Computed values

[hybrid DFT (HSE06)] FeRuSi4 in P4/mmm, superlattice with a 1 + 1 repeat: density of states within about 0.4 eV of the Fermi level = 0.210 states/eV per atom
[GW (G0W0@PBEsol)] hcp In: density of states within about 0.4 eV of the Fermi level = 0.463 states/eV per atom